Simulation summary

## Al4 Cd1 O8 Zn1 (space group F-43m)
DFT-r2SCAN results
remark: doubtful
orientation-averaged phonon thermal conductivity at 300 K: 10.94 W/(m·K)
lattice thermal conductivity (κxx + κyy + κzz)/3 at 300 K with one isotope per element: 11.16 W/(m·K)

## TiTaCu (space group P4/nmm)
EAM (force field) results
volume: 16.2 Å³ per atom